Computed values

According to r²SCAN, an O atom (bonded to 1 In, 1 Ga and 1 Zn; 2.95 Å from the defect) at an O vacancy (charge 0; the missing O was bonded to 3 In and 1 Ga; nearest metals In at 1.8 Å, In at 2.0 Å, In at 2.2 Å, Ga at 2.4 Å and Ga at 3.3 Å) in amorphous InGaZnO4 (remark: such values missed their lab check; a learned potential made the glass) has a quadrupole coupling C_Q of ¹⁷O of 3.15 MHz and a field-gradient asymmetry η of 0.83.
At the DD-PBE0 on r²SCAN geometries level, an additional lithium atom in the amorphous Al$_3$O$_3$N matrix (charge state +1, averaged over cells) (remark: not checked against measurements; a learned potential made the glass) shows a barrier to migrate 10 Å from its lowest site of 2.03 eV.
At the GGA-PBEsol level, the band of the symmetric N-H stretch of hydrogen-bonded NH2 bonded to Si (6 modes per cell) on NH$_2$/NH-terminated β-Si$_3$N$_4$(10$\bar{1}$0) (4.5 NH$_2$ nm⁻², 4.5 NH nm⁻²) (1.3 nm² surface cell) (remark: not checked against measurements) shows an infrared intensity (per cell, field normal to the surface) of 14 km/mol.
At the transition-state theory on rev-vdW-DF2//r²SCAN+rVV10 level, ethanol adsorbed on amorphous Ta$_2$O$_5$ with 4.7 OH/nm² (surface cell area 1.27 nm²) (remark: not checked against measurements; one patch of a glass that a learned potential made; the slab has a lower form) shows a Arrhenius activation energy of molecular desorption (250 °C) of 0.93 eV, a log10 of the rate constant of molecular desorption in s⁻¹ (150 °C) of 6.0, a log10 of the rate constant of molecular desorption in s⁻¹ (250 °C) of 8.1, a log10 of the rate constant of molecular desorption in s⁻¹ (350 °C) of 9.6 and a log10 of the rate constant of molecular desorption in s⁻¹ (450 °C) of 10.6.
According to GGA-PBEsol, nickeline (nickel monoarsenide) (after r2SCAN structural relaxation) (remark: the lattice has imaginary phonons at 295 K in one or more functionals) has a mean Fermi velocity of 7.02 ×10⁵ m/s.
At the transition-state theory on rev-vdW-DF2//r²SCAN+rVV10 level, the reaction [C4H10O3P]H* + MoO2Cl2 → [C4H10O3P]MoOCl2(OH)* at a full inhibitor layer of butylphosphonic acid (bound by BuPO3H2 + OH* → PC4H10O3* + H2O; 4.5 per nm²), less one molecule per cell, on hydroxylated ZrO$_2$($\bar{1}$11) in the monoclinic phase, with 4.5 bridging OH/nm² (in-plane cell area 1.33 nm², pressure of the gas 10 Pa) (remark: not checked against measurements; an unconfirmed saddle; the reference layer relaxed to a lower form; with estimated vibrations) shows a log10 of the rate constant of the reaction from the adsorbed state in s⁻¹ (400 °C) of 3.9.
At the r²SCAN+rVV10//rev-vdW-DF2 level, the reaction Co(CH3C(O)CHC(CH2)O)(acac)* → Co(acac)* + CH3C(O)CHC(CH2)O* on Al/Co-terminated CoAl(110) (acac: acetylacetonate) (remark: the same calculation in rev-vdW-DF2 missed its lab check; the program warned about an electronic state; the energy of spin polarization is rev-vdW-DF2's; may be too high, as its change with spin is borrowed; the barrier may be far too high, as the path may not begin at the reactant's lowest pose; DFT didn't follow the whole path; the slab's lower magnetic state isn't used) shows an activation barrier from the adsorbed reactant of 1.10 eV.
According to optB88-vdW//rev-vdW-DF2, atomic I adsorbed on Si-terminated C54-TiSi2(111) (remark: the same calculation in rev-vdW-DF2 missed its lab check) has an adsorption energy (negative if bound) of -2.44 eV and a formation energy (against HI(g) and H2(g)) of -1.36 eV.
According to PW6B95-D3(BJ)//ωB97X-D3(BJ), the WF$_4$ + HF abstraction channel of the gas-phase H + WF$_5$ reaction (remark: the same calculation in ωB97M-V missed its lab check on activation energies; spin-contaminated; strong spin-orbit coupling is left out) has an activation enthalpy at 298 K (from separated reactants, singlet path) of 47.7 kJ/mol.
According to r²SCAN, an O atom (bonded to 1 In, 1 Ga and 1 Zn; 3.55 Å from the defect) at interstitial H (charge -1; as a hydroxyl; nearest metals Zn at 2.2 Å, In at 2.5 Å, In at 2.7 Å, Ga at 3.3 Å and Ga at 3.3 Å) in amorphous oxide with a metal composition of In:Ga:Zn = 3:1:2 (remark: such values missed their lab check; a learned potential made the glass; the structure isn't a minimum in HSE06; it may ionize in a larger cell; metals trap two of the electrons, and in HSE06 such forms are almost never as stable as charge +1; includes a lasting rearrangement of the glass) has a quadrupole coupling C_Q of ¹⁷O of 4.46 MHz and a field-gradient asymmetry η of 0.62.
According to r²SCAN-D4//ωB97X-D3(BJ), the product complex of the gas-phase protolysis Al(N(CH3)2)3 + HCl → Al(N(CH3)2)2Cl + HN(CH3)2 (singlet) (remark: not checked against measurements) has an enthalpy at 298 K relative to the separated reactants of -208.6 kJ/mol.
At the r²SCAN+rVV10 level, the removal of one surface atom as CuI(g) on bare Cu(111) following iodine adsorption, 1.5 × 10¹⁴ cm⁻² I added (0.66 nm² supercell) (remark: not checked against measurements; an upper bound) shows a removal energy (at the easiest site found, with any ligands taken from the surface) of 4.97 eV.
At the transition-state theory on optB88-vdW//r²SCAN+rVV10 level, the reaction [C2H5O]* + Hf(NMe2)4 → NMe2* + [C2H5O]Hf(NMe2)3 (Hf(NMe2)4 = tetrakis(dimethylamido)hafnium) at a full inhibitor layer of ethanol (bound by EtOH + OH* → C2H5O* + H2O; 3.4 per nm²) on native oxide of molybdenum, modeled as amorphous MoO$_3$ with 4.1 OH per nm² (in-plane cell area 1.46 nm², pressure of the gas 10 Pa) (remark: not checked against measurements; from a constrained structure, not a true saddle; one patch of a glass that a learned potential made; with estimated vibrations) shows a log10 of the reverse rate constant in s⁻¹ (250 °C) of 7.9 and a log10 of the reaction probability per collision (250 °C) of 0.0.
According to HSE06, Sn on As's site in CuAu-ordered GaAlAs2 (space group P-4m2) (an ordered alloy) (remark: a lower state may be missing; not checked against measurements) has an emission width at 300 K (electron capture at charge 0) of 0.28 eV.
According to HSE06, the point defect $\mathrm{Cl_{i}}$ in inverse spinel dizinc stannate (space group P4$_1$22) (using elemental reference phases for the atomic chemical potentials) (remark: a lower state may be missing; not checked against measurements) has a formation energy with Fermi level in mid gap of 3.24 eV, a most stable charge with Fermi level in mid gap of 1 e, a formation energy with Fermi level at valence band top (charge +1) of 1.57 eV and a formation energy with Fermi level at valence band top (charge -1) of 7.20 eV.
At the r²SCAN level, AlAs (aluminium arsenide) (space group F$\bar{4}$3m) ([110] tensile deformation with full transverse and shear relaxation) (remark: this method missed its lab check) shows an ideal tensile strength (first peak of the true stress) of 15.7 GPa and a ratio of the ideal strength to the Young's modulus of 0.133.